* SnBi2Se2Te2 (I-4m2): PET-OMat-S (machine-learned potential) (remark: without LO-TO splitting) highest optical phonon frequency at Γ 141 1/cm
* PbSn4S2Te3 (I4/mmm): r²SCAN average volume per atom 30.1 Å³ per atom
* diberyllium carbide (Fm-3m): WC formation energy per atom -0.26 eV atom⁻¹; vs expt.: formation enthalpy = -117.2 kJ/mol (298 K)
* Ga2Al3P5 (Cm), ε_[100] = +0.75%, uniaxial: N12 median optical transition energy 4.758 eV